At the r2SCAN+U level, nickel tantalate in P321 shows an elastic constant (C11) of 345 GPa, an elastic constant (C12) of 149 GPa, an elastic constant (C13) of 172 GPa, an elastic constant (C33) of 354 GPa, an elastic constant (C44) of 136 GPa and an elastic constant (C14) of 0.0 GPa.
At the r2SCAN+rVV10 shifted to the HSE06 gap level, TlBiMgBr6 in P-31c shows an onset of direct absorption at 1 per μm of 3.74 eV, a calculated onset above band gap of 0.07 eV, an onset of direct absorption at 10 per μm of 4.02 eV, a direct absorption at 589 nm of 0.00 per μm and an efficiency of an ideal solar cell 0.5 μm thick by direct absorption of 0.4 %.
At the DFT-r2SCAN level, SrCaZn4 in F-43m shows an absorption of a small sphere in water (400 to 700 nm) of 28 μm²/μm³ and an absorption of a small sphere in water (700 to 1350 nm) of 2.7 μm²/μm³.
At the r2SCAN+rVV10 level, C in Fmmm shows a mean Bader basin volume (C) of 8.8 Å³.